Simulation summary

Compound; System; Method; Remark; Result
a-SiO2 (normal density, bond-switching model); reaction Si-O + H2 → Si-H + H-O of one molecule with one Si-O bond, prior to gas exposure, at one typical 1.61 Å bond between the Si to be attacked (bound to 4 O) and the leaving O (bound to 2 Si, bond angle 146°); r2SCAN+rVV10; the glass is a bond-switching model; "net charge on the attacked Si by Bader partitioning 3.27 e; Bader charge on the leaving O atom -1.63 e"
gas-phase protolysis Ru(acac)2(CO)2 + N2H4 → Ru(NH2NH)(acac)(CO)2 + Hacac; Hacac: acetylacetone (enol), acac: acetylacetonate; PW6B95-D3(BJ)//ωB97X-D3(BJ); the same calculation in ωB97M-V missed its lab check on transition metals' reaction enthalpies; enthalpy change from reactants to products at 298 K 62.0 kJ/mol